Simulation summary

| compound | case | functional | remark | result |
|---|---|---|---|---|
| dissociation of gas-phase ZnFI⁺ into ZnI⁺ and F | - | ωB97M-V//ωB97X-D3(BJ) | not checked against measurements | dissociation energy (T = 0 K) 3.29 eV |
| NH2/NH-terminated amorphous Si3N4 (4.3 NH2/nm², 4.3 NH/nm²) | reaction N-H* + MoCl5 → N-MoCl4* + HCl at a full inhibitor layer of CF3C2H4SH (bound by CF3C2H4SH + NH2* → C3H4SF3* + NH3; 3.4 per nm²), less one molecule per cell,, slab cell with a surface area of 1.16 nm² | optB88-vdW//r2SCAN+rVV10 | not checked against measurements; from a constrained structure, not a true saddle; its edge-sharing tetrahedra may be unusually reactive; one patch of a glass that a learned potential made; the reference layer relaxed to a lower form; the slab has a lower form | energy of the transition state with respect to the separated reactants -0.31 eV; ETS − EIS, with the adsorbed state as initial state (IS) 0.92 eV; shift of the transition-state energy by the inhibitor, inhibited less uninhibited surface, each at its best site 0.71 eV |
| NiAs-type PtPb | monocrystalline with (11-20) top facet, current flow in the plane of that facet and normal to [0001], zero surface specularity | r2SCAN + a Boltzmann size-effect model | not checked against measurements; its bulk resistivity comes from a calculation that missed its lab check | 295 K resistivity of a square nanowire, 5 nm × 5 nm cross-section 30.7 uOhm cm; 295 K resistivity of a square nanowire, 10 nm × 10 nm cross-section 22.1 uOhm cm; 295 K resistivity of a square nanowire, 20 nm × 20 nm cross-section 17.7 uOhm cm |
| NH adsorbed on Ni(111) | lateral cell area: 0.85 nm² | r2SCAN+rVV10//rev-vdW-DF2 | not checked against measurements | average formation energy per adsorbate at a coverage of 1.2 nm⁻², relative to gas-phase NH3 and H2 -0.22 eV; average formation energy per adsorbate at a coverage of 4.7 nm⁻², relative to gas-phase NH3 and H2 -0.28 eV; average formation energy per adsorbate at a coverage of 9.4 nm⁻², relative to gas-phase NH3 and H2 0.04 eV |